monoclinic Pd$_5$Au(010) [C2/m], 12.4 Å thick
functional: DFT (r2SCAN)
remark: doubtful
DOS near E$_F$ (about ±0.2 eV): 1.886 states/eV per atom

orthorhombic Pd$_3$Te$_2$(110) [Cmcm], 3.7 Å thick
functional: PET-OMAD-S (machine-learned potential)
E$_{surf}$: 0.86 J m-2

tetragonal IrCuZnGa(100) [I$\bar{4}$m2], 5.7 Å thick
functional: TM
work function Φ: 4.63 eV

orthorhombic RhGeTe(010) [Pbca], 9.6 Å thick
functional: PET-OMat-S (machine-learned potential)
E$_{surf}$: 0.88 J m-2